| Crystal | Space group | System | Functional | Remark | Result |
|---|---|---|---|---|---|
| amorphous In-Ga-Zn oxide (In:Ga:Zn = 3:1:2) | - | O atom (bonded to 1 In and 3 Zn; 3.23 Å from the defect) at an O vacancy (charge 0; the missing O was bonded to 3 In and 1 Zn; nearest metals Zn at 1.6 Å, In at 1.9 Å, In at 2.5 Å, In at 2.9 Å and In at 3.1 Å) | LAK on r2SCAN geometries | such values missed their lab check; a learned potential made the glass; it may ionize in a larger cell | quadrupole coupling C_Q of ¹⁷O 1.88 MHz |
| the transition state for diffusion of N into the Al-terminated RuAl(100) surface | - | the most weakly bound atom of an adsorbed layer of 9.8 N atoms/nm² (7 per cell), with the others left on the surface, between its most stable site on the surface and that up to 2.15 Å deep | rev-vdW-DF2 | - | vibrational frequency of N in the fixed host (lower of two modes across the path) 290 cm⁻¹; vibrational frequency of N in the fixed host (higher of two modes across the path) 920 cm⁻¹ |
| OH/H-terminated Si(100)-(2×1) (one of each per dimer, all OH on the same side of the dimer row) | - | C atom (in a molecule with no bond to the surface; bonded to 3 H and C) of intact adsorbed acetic acid, coverage 0.85 × 10¹⁴ cm⁻² | PBEsol ΔSCF on r2SCAN+rVV10 geometries | at best metastable, as a reacted form is lower | core-level C 1s binding energy (from the vacuum level of the adsorbate-free surface, calibrated to one measured line) 290.13 eV |
| surface-hydroxylated m-HfO2(-111) (2.3 OH_t and 2.3 OH_br per nm²) | - | O atom (in C9H21HfO3; bonded to C and Hf) of the adsorbed product of the step O-H* + Hf(OiPr)4 → O-Hf(OiPr)3* + iPrOH, coverage 0.76 × 10¹⁴ cm⁻² | r2SCAN ΔSCF on r2SCAN+rVV10 geometries | not checked against measurements; the product may have lower forms | core-level O 1s binding-energy shift (relative to O bonded to C and Hf in gaseous Hf(OiPr)4) -0.01 eV; initial-state part of the O 1s shift (relative to O bonded to C and Hf in gaseous Hf(OiPr)4) 0.96 eV; final-state (screening) part of the O 1s shift (relative to O bonded to C and Hf in gaseous Hf(OiPr)4) -0.97 eV |
| tungsten monocarbide (WC) | #187 | unsupported Ø 0.83 nm nanowire with [10-10] axial orientation, made, 26 atoms/cell, cell formula W13C13 | r²SCAN | - | share of the bulk's bonds lost in the ideal cut (bonds of up to 2.64 Å) 27 %; share of undercoordinated atoms in the ideal cut 69 % |
| alpha-cristobalite SiO2 (101) surface, single silanol coverage 4.9 /nm² | - | reaction O-MoCl4* + N2H4 → O-MoCl3(NHNH2)* + HCl (co-reactant's ligand exchange; following O-H* + MoCl5 → O-MoCl4* + HCl; the grafted Mo is bonded to one O of the surface), surface cell area 1.63 nm² | HSE06-D3(BJ)//r2SCAN+rVV10 with a CCSD(T) cluster correction | r2SCAN+rVV10 missed its lab check on barriers; a lower path may exist | activation barrier (from the adsorbed state) 1.50 eV; transition-state energy (relative to the separated reactants) -0.23 eV |
| In-Zn-O in the amorphous phase (In:Zn at. ratio 1:1) | - | O atom (bonded to 2 In and 1 Zn at 1.89 to 2.14 Å), quenched structure 2, no defects | HSE06 on r2SCAN geometries | such values missed their lab check; a learned potential made the glass | quadrupole coupling C_Q of ¹⁷O 6.56 MHz |
| clean 2×1 surface of pseudomorphic Si0.25Ge0.75(001) with the Si in-plane lattice parameter (in-plane strain −3.0%) | - | reaction PH3(g) → PH2* + H* (dissociative adsorption) at the two atoms of one dimer (bare Si and bare Si), surface cell area 2.36 nm² | r2SCAN+rVV10 | one random arrangement of the alloy | zero-point correction to the activation barrier (from the adsorbed state) -0.10 eV; zero-point correction to the transition-state energy (relative to the separated reactants) -0.01 eV; zero-point correction to the adsorption energy before reaction 0.10 eV; zero-point correction to the reaction energy (from the separated reactants to the product) 0.06 eV |
| clean Ru(0001) surface with adsorbed C6H5NH2 | - | molecular adsorbate, areal density 0.99 nm⁻² | rev-vdW-DF2 | - | shortest bond from adsorbate C to surface Ru 2.16 Å |
| β-Si3N4 | P63/m | Si on N's site next to a vacancy of N, on the N site with 3 Si neighbours at a mean 1.73 Å and the N site with 3 Si neighbours at a mean 1.74 Å, net spin 1 μB at charge +1 and 0 μB at charge 0, in a metastable form at charge 0 | HISS | such barriers missed their lab check, and real ones can be far lower | Marcus capture barrier (electron capture at charge +1) 2.28 eV; Marcus capture barrier (hole capture at charge 0) 0.58 eV |
| fluorinated bixbyite In2O3(111) with 3.4 μ-F per nm², after each of 0.6 O per nm² was exchanged for 2 F | - | surface unit cell of 1.78 nm² | rev-vdW-DF2//r2SCAN+rVV10 | - | shift of the vacuum level from the unmodified surface (against the potential deep in the slab) 0.02 eV |
| the aqueous equilibrium [WO2(HPO4)(OH)(H2O)2]⁻ ⇌ [WO2(HPO4)(OH)2(H2O)]²⁻ + H⁺ | - | ligand, in any protonation state: phosphate | r2SCAN-D4/SMD//B3LYP-D4 with 12 explicit outer waters | the same calculation in ωB97M-V/SMD missed its lab check; the method's mean absolute error on like measurements is 2.6 log units | pKa at 25 °C 3.8 |